| formula | case | functional | remark | X-ray absorption cross section at the single peak of the oxygen K edge [Mb] |
|---|---|---|---|---|
| low-density a-InGaZnO4 model with ρ = 5.53 g·cm⁻³ | mean spectrum of 64 random O atoms, defect-free, 1 eV broadening, energy scale calibrated to ZnO's measured peak | LAK with a full core hole on r2SCAN geometries | not checked against measurements; a learned potential made the glass | 0.92 |